Within r2SCAN, LaGeSi (Imma, No. 74) is found to have an ω<sub>p</sub> of 4.65 eV, a root mean square (RMS) electron velocity on the Fermi surface of 6.36 ×10⁵ m/s, a product of resistivity and mean free path of 15.4 ×10⁻¹⁶ Ω m², a min. plasma freq. of 4.55 eV, a maximum Drude plasma frequency of 4.76 eV and a ρλ along the most favorable axis of 14.7 ×10⁻¹⁶ Ω m².